Simulation summary

[r2SCAN] PrGeSi (space group I4_1md, No. 109): incompressibility = 75 GPa
[r2SCAN] Ti6AlSi (space group P-6m2): incompressibility = 130 GPa
[r2SCAN] Fe7PtN2 (space group Fm-3m, No. 225): incompressibility = 210 GPa
[r2SCAN] Ti4V3Mn5 (space group Amm2, No. 38): incompressibility = 110 GPa
[r2SCAN] Ru3ZnSi2 (space group P4/mmm, No. 123): incompressibility = 241 GPa
[r2SCAN] GdI2Br (space group C2/m): incompressibility = 6 GPa
[r2SCAN] Ba4ZrN4 (space group P-1, No. 2): incompressibility = 57 GPa
[r2SCAN] A15 trimolybdenum silicide: incompressibility = 265 GPa
[r2SCAN] CaTi4O9 (space group P4/n): incompressibility = 41 GPa
[r2SCAN+rVV10] Sc6GeTe5 (space group C2/m, No. 12): incompressibility = 68 GPa
[r2SCAN+rVV10] Th6PtC4 (space group Cmcm, No. 63): incompressibility = 114 GPa
[r2SCAN] Hg4ZnSe5 (space group R3m): incompressibility = 52 GPa
[PBEsol] SrBi2Te4 (space group R-3m, No. 166): incompressibility = 33 GPa
[r2SCAN+U] NiB4O7 (space group Cmcm, No. 63): incompressibility = 236 GPa
[r2SCAN] MnCo7 (space group I4/mmm, No. 139): incompressibility = 190 GPa
[r2SCAN+rVV10] CdC6O2N10H8 (space group Fdd2): incompressibility = 17 GPa
[r2SCAN] ordered Mg0.5Hg0.5F2 (space group P2_1/c, No. 14): incompressibility = 79 GPa
[r2SCAN+U] LaCrPO6 (space group Cc, No. 9): incompressibility = 173 GPa
[r2SCAN] KYO2 (space group R-3m, No. 166): incompressibility = 89 GPa
[r2SCAN+rVV10] CdPb2As2 (space group R-3m, No. 166): incompressibility = 46 GPa
[r2SCAN] BaCuGa (space group P2_13, No. 198): incompressibility = 46 GPa
[r2SCAN] Mg2ZrO4 (space group C2/m, No. 12): incompressibility = 140 GPa
[r2SCAN+U] huntite-type erbium ferroborate (space group R32, No. 155): incompressibility = 184 GPa
[r2SCAN] Sr3TiNb4O15 (space group Pc, No. 7): incompressibility = 125 GPa
[r2SCAN] LaCdGa (space group C2/m, No. 12): incompressibility = 59 GPa
[r2SCAN] Sr3Lu4O9 (space group R32, No. 155): incompressibility = 126 GPa
[r2SCAN] ScInS3 (space group Fddd): incompressibility = 57 GPa
[r2SCAN+rVV10] ordered CdTe0.75S0.25 (space group Pmn2_1, No. 31): incompressibility = 47 GPa
[r2SCAN] Sc2Cu2P3 (space group C2/m): incompressibility = 110 GPa
[r2SCAN] Li4Nb3TeO12 (space group P1, No. 1): incompressibility = 117 GPa
[r2SCAN] KPtAg (space group Imma, No. 74): incompressibility = 73 GPa
[r2SCAN] In2GaS4 (space group Fd-3m, No. 227): incompressibility = 69 GPa